Formula & Space group & Case & Method & Remark & Result \\
\hline
gas-phase reaction Ti(CH3)2Cp2 → TiCp2 + C2H6 & - & - & transition-state theory on PBE0-D3(BJ) with Lindemann falloff & the same calculation in ωB97M-V missed its lab check on main-group rates; the products need a change of spin & log10(k/s⁻¹) at 300 °C and 100 Pa N$_{2}$ -1.8 \\
gas-phase reaction SiF2Cl2 → SiF2Cl + Cl & - & - & a collision-limit estimate on PBE0-D3(BJ) & not checked against measurements & upper bound on log10(k∞/s⁻¹) at 200 °C -34.1; upper bound on log10(k∞/s⁻¹) at 300 °C -25.1; upper bound on log10(k∞/s⁻¹) at 400 °C -18.8 \\
In(CH3)3* on clean In$_{0.5}$Ga$_{0.5}$As(110) & - & coverage 0.69 per nm², intact & r2SCAN+rVV10 & partly dissociated, with a bond stretched by over 18%; the alloy is an ordered stand-in & sum of the net atomic Bader charges over the adsorbate 0.01 e; vacuum energy level shift on adsorption -0.49 eV \\
a-TiO$_{2}$ with chemisorbed Ru(EtCp) (OH: 4.1 nm⁻², bound through O, formed from Ru(EtCp)2 + O-H* with EtCpH released) & - & reaction Ru(EtCp)* + H2 → RuH* + EtCpH, 1.46 nm² cell, gas at 10 Pa & transition-state theory on rev-vdW-DF2//r2SCAN+rVV10 & not checked against measurements; a lower path may exist; includes a rearrangement of the surface; one patch of a glass that a learned potential made; the adsorbed molecule has a nearly broken bond; the saddle may be that of another motion; with estimated vibrations & log10 of the forward rate constant from the adsorbed state (s⁻¹) at 250 °C -23.8 \\
vacancy-compensated Al-doped HfO$_{2}$ in the antipolar Pbca structure, 6.25% Al on cation sites, 1.56% V_O on O sites & - & clamped to the polar phase's (111) plane at +3% biaxial strain, in its own lowest orientation, one quasi-random Hf30Al2O63 cell & r2SCAN+rVV10 & not checked against measurements & shortest pseudocubic lattice parameter 5.055 Å; intermediate edge length of the pseudocubic cell 5.073 Å; longest pseudocubic lattice parameter 5.267 Å \\
amorphous SiO$_{2}$ with 4.1 OH per 100 Å² of surface & - & reaction O-[C4H12NSi]* + Hf(OtBu)4 → O-Hf(OtBu)3* + [C4H12NSi]OtBu (Hf(OtBu)4 = tetrakis(tert-butoxo)hafnium) at a full inhibitor layer of bis(dimethylamino)dimethylsilane (bound by SiMe2(NMe2)2 + H* → SiC4H12N* + C2H7N; 2.1 per nm²), 1.45 nm² cell & optB88-vdW//r2SCAN+rVV10 & not checked against measurements; crowded by its periodic images; one patch of a glass that a learned potential made; the slab has a lower form & E$_{TS}$ − E$_{IS}$, with the adsorbed state as initial state (IS) 3.07 eV \\
(001) facet of SnF$_{4}$ & - & reaction Sn* + 4 F* + 4 Sn(acac)2(g) → Sn vacancy + Sn(acac)4(g) + 4 SnF(acac)(g) at a top Sn atom (originally bonded to 6 F), 1.65 nm² cell & r2SCAN+rVV10 & this method missed its lab check on which materials etch & energy of the overall reaction per atom removed 3.88 eV \\
amorphous In-Ga oxide (In:Ga = 1:1) & - & In atom (neighbours O at 2.02, 2.11, 2.13, 2.16 and 2.22 Å; nearest metal In at 3.12 Å; 2.3 Å from the defect) at an O vacancy (charge +1; the missing O was bonded to 3 In and 1 Ga; nearest metals Ga at 1.8 Å, In at 2.3 Å, In at 2.6 Å, In at 2.7 Å and Ga at 3.6 Å) & LAK on r2SCAN geometries & not checked against measurements; a learned potential made the glass; the isotropic part lacks core polarization; this form is never the stable one in HSE06 & isotropic ¹¹⁵In HFCC 149 MHz; principal value of A(¹¹⁵In) with the smallest magnitude 133 MHz; ¹¹⁵In HFCC (intermediate-magnitude principal component) 136 MHz; ¹¹⁵In hyperfine coupling tensor principal component (largest in magnitude) 180 MHz \\
gas-phase oxidative addition Ir(C2H4)Cp + HI → IrH(C2H4)CpI & - & - & CCSD(T)//ωB97X-D3(BJ) & the same calculation in ωB97M-V missed its lab check on transition metals' reaction enthalpies & 298 K reaction enthalpy -239.8 kJ/mol \\
platinum dialuminide (PtAl$_{2}$) & Fm$\bar{3}$m & O bound to the Al vacancy, O next to 3 Al, one Pt atom moved from its own site to a site of Al & r2SCAN & - & shortest O-Al interatomic distance 1.82 Å; O–vacancy distance (vacancy on the nearest ideal Pt site) 1.26 Å \\
the reaction Ru(dmbd)(CO)3(g) + 6 Al(CH3)3(g) → RuAl6(s) + dmbd(g) + 3 CO(g) + 18 CH3(g) & - & dmbd: 2,3-dimethylbutadiene & ωB97M-V with measured sublimation enthalpies and rev-vdW-DF2's formation energy of the solid & this method missed its lab check & Δ$_{r}$H(298 K) 31.05 eV \\
Si–O bond cleavage in SiF$_{3}$-OSiH$_{3}$ (SiO$_{2}$ cluster model) by OH⁻ and N(CH$_{3}$)$_{4}$⁺ in aqueous solution & - & 3 further explicit waters, etchant at 1 mol/L, its parts already together, an alternative to the lowest path found, associative path & PBE0-D3(BJ)/SMD//B3LYP-D4 & this method missed its lab check; rough, as a constrained structure stands in for a saddle & Gibbs free energy barrier at 25 °C (largest rise from the reactants or any preceding minimum) 67.6 kJ/mol \\
a free-standing (011) film of 6 cation layers cut from polar orthorhombic (Pca21) Hf0.5Zr0.5O2 & - & polar axis c, Hf and Zr in alternate planes, with 3 H2O taken up on each face and 1 × (H⁺ taken off on the positive face and H⁺ added on the negative face) per 37 Å² cell & r2SCAN+rVV10 & the same calculation in HSE06 missed its lab check; some molecules are loosely bound and turn easily; sensitive to the arrangement of H; the k-mesh can miss a band edge & ionisation potential from the bulk valence band maximum at the positively polarised face 6.44 eV; ionisation energy from the bulk band edge (polarisation's negative face) 6.73 eV \\
Br atom loss from gaseous InOBr to form InO & - & - & ωB97M-V//ωB97X-D3(BJ) & not checked against measurements & ΔE$_{diss}$(0 K) 2.54 eV \\
reaction Si$_{3}$H$_{8}$* + Br* → SiH$_{3}$SiH$_{2}$SiH$_{2}$* + HBr* on Si-terminated tetragonal WSi$_{2}$(112) & - & - & optB88-vdW//rev-vdW-DF2 & not checked against measurements & reaction energy relative to isolated adsorbed species, without coadsorbate interactions 0.67 eV \\
N$_{2}$(ads) → 2 N(ads) on Ir(111) covered with 3.9 NH nm⁻² & - & 1.03 nm² cell & harmonic transition-state theory on optB88-vdW//rev-vdW-DF2 & the same calculation in rev-vdW-DF2 missed its lab check on clean surfaces' barriers; the barrier may be far too high, as the path may not begin at the reactant's lowest pose; counts from the reactant's rearranged layer; the top may be too high, as its layer is in a higher form than the reactant's; the search may have missed a lower arrangement of the layer & log10 of the probability of reaction per impinging gas molecule at 300 °C, provided the layer does not block it -24.9 \\
monoclinic (P21/c) ZrO2 with Al on 12.5% of the cation sites and F on 6.25% of the anion sites & - & stress-free, one quasi-random Zr28Al4O60F4 cell & r2SCAN & - & average clamped static dielectric constant 19.1; minimum principal value of the static relative permittivity tensor at fixed strain 16.0; middle eigenvalue of the static dielectric tensor at fixed strain 19.7; maximum principal static dielectric constant, strain-clamped 21.5 \\
HfCp2Cl2 adsorbed on Si0.5Ge0.5(100)-(2×1), with one H on each dimer atom & - & coverage 0.82 per nm², intact & HSE06-D3//r2SCAN+rVV10 & not checked against measurements; one random arrangement of the alloy & electronic adsorption energy ΔE$_{ads}$, exothermic negative -0.79 eV \\
vacuum-separated ZrO$_{2}$ (111) slab containing 2 cation planes and constructed from the non-centrosymmetric orthorhombic structure (space group Pca2_1) & - & polar axis c, bare & LDA on r2SCAN+rVV10 geometries & not checked against measurements & parent-crystal ΔE vs. bulk monoclinic (P21/c) 40.1 meV per cation; vacuum level step across the film (positive-polarization side minus negative-polarization side) -0.33 eV \\
HF-aided reaction of liquid water with Si(SiH$_{3}$)$_{3}$-Br (a cluster model of silicon after a halogen etch) that breaks the Si-Br bond & - & 3 further explicit waters, etchant at 1 mol/L, an alternative to the lowest path found, direct path with no adduct & ωB97M-V/SMD//B3LYP-D4 & this method missed its lab check & Gibbs free energy barrier at 25 °C (largest rise from the reactants or any preceding minimum) 56.4 kJ/mol \\
clean Si(001)-2×1 & - & band of the symmetric Si-Cl stretch of Cl bonded to Si (mixed with the motion of the slab's own bonds; Si-Si stretch of Si bonded to three Cl and Si; one mode per cell) at the reacting site after the step SiHCl3(g) → SiCl3* + H* (at the two atoms of one dimer (bare Si and bare Si)), 2.4 nm² cell & r2SCAN+rVV10 & not checked against measurements; this method's intensities are noisy on Si and Ge, and weak ones by twofold or more; the product may have lower forms; less sure, as it couples to atoms that were held & IR intensity per cell from the dynamic dipole normal to the surface 3.5 km/mol \\
Cl-transfer step from adsorbed AlHCl to the Cu(111) surface, AlHCl* → AlH* + Cl* & - & - & r2SCAN+rVV10//rev-vdW-DF2 & this method puts whole depositions too far uphill & reaction energy relative to isolated adsorbed species, without coadsorbate interactions 0.34 eV \\
β-Si$_{3}$N$_{4}$ (0001) surface with NH$_{2}$ and NH densities of 6.0 and 6.0 nm⁻², respectively & - & reaction N-Ta(NtBu)(NEt2)2* + NH3 → N-Ta(NtBu)(NH2)(NEt2)* + HNEt2 (co-reactant's ligand exchange; following N-H* + Ta(NtBu)(NEt2)3 → N-Ta(NtBu)(NEt2)2* + HNEt2; the grafted Ta is bonded to one NH of the surface), 1.50 nm² cell & HSE06-D3(BJ)//r2SCAN+rVV10 & not checked against measurements & adsorption energy prior to reaction, negative for binding -0.51 eV; E$_{rxn}$ (separated products vs. separated reactants) 0.18 eV; best-site reaction energy including product desorption, from separated reactants to separated products (best of the sites found) 0.13 eV; pre-desorption reaction energy, from separated reactants to adsorbed products 0.19 eV; E$_{des}$ (product) -0.01 eV \\
cubic indium arsenide & F$\bar{4}$3m & Fe interstitial & HSE06 & this charge state isn't settled & Fe–As nearest-neighbour bond length for charge +2 2.57 Å \\